Calculated properties

Compound; Space group; System; Functional; Remark; Result
the reaction Co(iPr-amd)2* → Co(CH3CH(CH3)NC(CH3)NC(CH3)CH3)(iPr-amd)* + H* on Co/Si-terminated CoSi(100) precovered with 5.1 Cl per nm²; -; 1.56 nm² cell, iPr-amd: N,N'-diisopropylacetamidinate; optB88-vdW//rev-vdW-DF2; "the same calculation in rev-vdW-DF2 missed its lab check on clean surfaces' barriers; it binds differently on the clean surface"; ETS(covered) − ETS(clean), both relative to the gas phase 2.45 eV
OH-terminated m-HfO2(-111) (terminal OH: 2.3 nm⁻², bridging OH: 2.3 nm⁻²); -; "Al atom (in C2H6Al; bonded to 2 C, and to 2 O of the surface) of the adsorbed product of the step O-H* + AlMe3 → O-AlMe2* + CH4, θ = 0.76 nm⁻²"; r2SCAN ΔSCF on r2SCAN+rVV10 geometries; "its lab check passed, but had no case like this; its calibration, in a metal, may not carry over; the product may have lower forms"; Al 2p3/2 core-level binding energy (CLBE, from the surface's pre-adsorption vacuum level, aligned to one measured peak) 78.08 eV
TiBr4/SiH3Cl thermal ALD of TiSi2 on Si/Ti-terminated C54-TiSi2(131) (a < b < c axes); -; doses: 10 Pa for 2 s then 100 Pa for 10 s, with 5 s purges; a mean-field microkinetic model on RPBE//rev-vdW-DF2 (worse than guessing on published processes); "this model missed its lab check; saturation is unsure, as dense layers rebuild the surface; near this end, etching may be this functional's error"; upper bound of the ALD temperature window, 50–400 °C scan 375 °C
HfZrO4; Pc; Al on Zr's site next to Y on Zr's site, polar orthorhombic phase, Hf and Zr in alternate (001) planes, charge -1, spin 1/2, about C1 symmetry, nucleus: Zr with 7 O at 2.06 to 2.25 Å, 3.6 Å from the atom with the most spin; HSE06; "this charge is never the stable one; the isotropic part lacks core polarization"; ⁹¹Zr anisotropic hyperfine coupling constant b (A∥ = a + 2b) -0.28 MHz
clean (110)-oriented In0.5Ga0.5As surface; -; "surface As atom (bonded to Ga and 2 In, and to Si of the adsorbate; 0.5 Å below the adsorbate-free surface's top heavy atom) beside reacted Si2Cl6 (split into Cl5Si2 (on As) and Cl (on Ga)), θ = 0.69 nm⁻²"; r2SCAN+rVV10; "the alloy is an ordered stand-in; other products may be lower"; "As–Ga bond length 2.57 angstrom; shortest As-In bond distance 2.64 angstrom; maximum As–In bond length 2.66 angstrom; As(surface)-Si(adsorbate) bond distance 2.30 angstrom"
cubic Y2O3; Ia-3; Al on Y's site next to a vacancy of O, charge +1, spin 1/2, on the Y site with 6 O at a mean 2.28 Å, about C1 symmetry, nucleus: Y with 5 O at 2.21 to 2.37 Å, with the most spin; HSE06; -; "Voronoi spin population of the atom 0.236 electrons; l = 0 projected spin population in the atom's PAW sphere 0.017 electrons; site-projected net spin of p character (PAW sphere) 0.042 electrons; d-orbital spin population in the atom's PAW sphere 0.055 electrons; f component of the site's PAW-sphere spin magnetisation 0.003 electrons"
cyclo[CH2CH2CHCHCHCHCHCH](ads) → cyclo[CH2CHCHCHCHCHCHCH](ads) + H(ads) on Al/Cu-terminated CuAl(001) (η2 phase, axes b < c < a); -; -; RPBE//rev-vdW-DF2; not checked against measurements; ΔE_rxn (species adsorbed separately) 0.54 eV
amorphous Ta2O5 with 4.7 OH per nm²; -; etch step *Ta + *OH + HF(g) + NH3(g) → *Ta-F + H2O(g) + NH3(g) (HF turning OH into H2O, with NH3 as the proton's relay), at a site with one Ta that starts bonded to O at 1.88, O at 1.89, O at 1.90, O at 1.91 and O at 2.05 Å, 1.27 nm² cell; rev-vdW-DF2//r2SCAN+rVV10; "not checked against measurements; one patch of a glass that a learned potential made; the surface is metastable, as it has a lower form"; "energy change on co-adsorbing the two unreacted molecules (negative means bound) -1.54 eV; E_rxn (non-interacting products minus non-interacting reactants) -0.41 eV; energy of reaction for the most favourable site examined, with reactants and products at infinite separation -0.53 eV; reaction energy from separated reactants to adsorbed products -1.89 eV"
ordered AlSb0.75As0.25; No. 215; Ge on the Sb site, ordered alloy; HSE06; not checked against measurements; "most positive stable charge 0.00 e; minimum stable charge state -1 e"
amorphous In-Ga oxide (In:Ga = 1:2); -; Ga atom (bonded to 5 O at 1.91 to 2.13 Å), defect-free, quenched sample 7; r2SCAN with semicore states; "such values missed their lab check; a learned potential made the glass; the sign means little, as η is near 1"; ⁷¹Ga quadrupole coupling constant (C_Q) 17.4 MHz
gas-phase protolysis MoCp2Cl2 + N2H4 → Mo(NH2NH)Cp2Cl + HCl; -; -; PBE0-D3(BJ)//ωB97X-D3(BJ); the same calculation in ωB97M-V missed its lab check on transition metals' reaction enthalpies; enthalpy change of the reaction at 298 K 71.4 kJ/mol
reaction Ru(CH3C(CH2)CHC(CH2)CH2)(dmpd)* → Ru(dmpd)* + CH3C(CH2)CHC(CH2)CH2* on Ru(10-15); -; dmpd: 2,4-dimethylpentadienyl; optB88-vdW//rev-vdW-DF2; this method puts whole depositions too far uphill; ΔE_rxn (species adsorbed separately) -0.93 eV
alpha-quartz SiO2; -; Tc on the Si site, μ_tot(q = 0) = 3 μB, μ_tot(q = -1) = 4 μB; HSE06 + one-dimensional multiphonon theory; "from an extrapolated curve; other routes probably dominate; depends on where the coupling is taken; such values missed their lab check badly, and real capture can be far faster"; "electron capture cross section by direct multiphonon emission at room temperature for the defect in charge state 0 1.6e-20 cm²; electron capture cross section by direct multiphonon emission at 150 K for the defect in charge state 0 7.9e-21 cm²; electron capture cross section by direct multiphonon emission at 450 K for the defect in charge state 0 3.2e-20 cm²; electron capture coefficient Cn at room temperature by direct multiphonon capture, initial charge state 0 2.6e-13 cm³/s; Ea of the electron capture cross section around 300 K, defect initially in charge state 0 0.04 eV"
S on N's site with added H near the interface of SiO2 on the polar faces of GaN; -; 3.9 Å into the GaN from interface 1, the Ga face, (0001), of GaN against SiO2; r2SCAN; "one site in one model; the same calculation in HSE06 missed its lab check"; Et − Ev (+2/0), GaN 2.03 eV
reaction Cu(hfac)(cod)* → Cu(cod)* + hfac* on Al-terminated θ-CuAl2(001) precovered with 3.8 C2H5 per nm²; -; 1.83 nm² cell, cod: 1,5-cyclooctadiene, hfac: hexafluoroacetylacetonate; rev-vdW-DF2; the layer rearranges into a higher form than its reference, and a lower one may exist; "dTS(Cu-O), breaking bond 2.96 angstrom; ν‡ (magnitude of the imaginary frequency, fixed slab) 26 cm⁻¹; net charge on the adsorbate at the saddle point (Bader partitioning) -2.68 e; ZPVE correction to the forward barrier height -0.02 eV"
elementary step SiI2OH* → SiIOH* + I* on Si-terminated MoSi2(10-11) (hexagonal phase); -; -; rev-vdW-DF2; "not checked against measurements; the surface itself rearranges"; ΔE_rxn (species adsorbed separately) -0.66 eV
fourth transition state in the aqueous cleavage of the Si-N bond of Si(NH2)F2-N(SiH3)2 (a cluster model of silicon nitride) by HF with H3PO4; -; "3 further explicit waters, etchant at 1 mol/L, its parts already together, associative path; at this point: Si-N breaks"; B3LYP-D4/C-PCM; -; "Si–N distance to the leaving group 3.165 angstrom; imag. freq. (abs. value) 54 cm⁻¹"
amorphous Ga2O3; -; "O atom (bonded to 3 Ga; 3.53 Å from the defect) (the higher in coupling of 2 such) at interstitial H (charge -1; as a hydroxyl; nearest metals Ga at 2.4 Å, Ga at 2.4 Å, Ga at 2.5 Å, Ga at 3.0 Å and Ga at 3.2 Å)"; r2SCAN; "such values missed their lab check; a learned potential made the glass; metals trap two of the electrons"; "¹⁷O QCC (C_Q) 5.52 MHz; EFG asymmetry parameter η 0.20"
O_i near the a-ZrO2/a-Al2O3 interface; -; within amorphous Al2O3, 5.1 Å off interface 2, attached to 2 O in charge state q = +2, to 3 Al in charge state q = -2; HSE06; "one site in one model; the defect moves or rebonds away from this site; its depth differs with its charge; this method missed its lab check"; "thermodynamic transition level ε(+2/0) relative to the valence band maximum of amorphous ZrO2 1.13 eV; E_CBM(a-ZrO2) − ε(+2/0) 3.93 eV; thermodynamic transition level ε(+2/0) relative to the valence band maximum of amorphous Al2O3 0.83 eV; E_CBM(a-Al2O3) − ε(+2/0) 4.61 eV"
Ir; No. 225; Y diffusion by exchange with a vacancy, substituting for Ir, as a complex with a vacant Ir site; optB86b-vdW on r2SCAN geometries; not checked against measurements; "migration barrier in all three dimensions 2.41 eV; energy of the highest solute–vacancy exchange transition state above the lowest-energy solute–vacancy pair 0.87 eV; binding energy of the solute–vacancy pair (positive values mean binding) 0.39 eV"
zinc-blende GaP; F-43m; Mg on Ga's site next to a vacancy of P, charge +1, spin 1/2, about C3v symmetry, nucleus: P with 4 Ga at 2.36 to 2.37 Å, 5.78 Å from the atom with the most spin, mean of 3 alike; r2SCAN on HSE06 geometries; "this charge is never the stable one; the isotropic part lacks core polarization"; "isotropic ³¹P hyperfine coupling constant 10.8 MHz; ³¹P anisotropic hyperfine coupling constant b (A∥ = a + 2b) 3.09 MHz"
amorphous Ga-Zn-O with Ga:Zn = 1:2; -; O atom (bonded to 1 Ga and 2 Zn at 1.84 to 1.92 Å), non-defective cell, melt-quench realization 6; LAK on r2SCAN geometries; "such values missed their lab check; a learned potential made the glass"; ¹⁷O QCC (C_Q) 3.52 MHz
TiSi2O6 glass; -; reaction Si-O + NH3 → Si-NH2 + H-O of one molecule with one Si-O bond, 3-bond average, typical sites; r2SCAN+rVV10; "this method missed its lab check on reaction energies; a learned potential made the glass; the search is unsure in glasses with a metal; at some sites the attacked bond doesn't fully break; at some sites it includes a lasting rearrangement of the glass"; overall reaction energy from the free gas molecule and guest-free glass to the product (negative if downhill) 0.68 eV
ZrI3 on aluminum-terminated D0₂₃-structured ZrAl3(110); -; -; r2SCAN+rVV10//rev-vdW-DF2; the same calculation in rev-vdW-DF2 missed its lab check on binding energies; "harmonic Gibbs free energy of adsorption at 10 Pa and 200 °C -2.00 eV; harmonic Gibbs free energy of adsorption at 10 Pa and 300 °C -1.72 eV; harmonic Gibbs free energy of adsorption at 10 Pa and 400 °C -1.44 eV"